Calculated properties

We ran r²SCAN on the (11-20) surface plane of Au2NiSb6 in P-31m, No. 162 (film thickness 13.6 Å) and found that its mean distance to the nearest neighbour is 2.607 Å, its distance between the film's outermost nuclei is 12.51 Å and its shortest distance between two atoms is 2.444 Å.
When a neutral Se vacancy (site 4 of 4) in Zr5S2Se8 in C2/m (30-atom cell, from the pure elements) is calculated with HSE06+D3(BJ) (remark: doubtful: it includes the strain energy of another functional's geometry), the defect formation energy is 3.92 eV.
We ran GGA-PBEsol on the (001) surface of FeSbTe in P21/c (5.9 Å film) and found that its work function is 4.34 eV.
When the (110) surface plane of CuTiZr2 in P4/mmm, No. 123 (film thickness 4.3 Å) is calculated with r2SCAN+D3(BJ)-ATM, the density of states within about 0.2 eV of the Fermi level is 0.959 states/eV per atom.
We ran WC on Ti5C2N3 in Immm, No. 71 and found that its theoretical band gap is 0.00 eV.
When Al4In4PNAs6 in I-42m, No. 121 is calculated with TM (remark: doubtful: it includes the strain energy of another functional's geometry), the energy of mixing from In2Al2PAs3 and In2Al2NAs3 in the P-4m2 structure is -7.162 meV/atom.
When TiHf3Se8 in P2/m is calculated with r2SCAN+D3(BJ), the volume is 24.3 Å³/atom.
We ran GGA-PBEsol on Sr substituting for Ba in BaSi2 in R-3m (1 in 8) and found that its density of states within about 0.4 eV of the Fermi level is 0.343 states/eV per atom.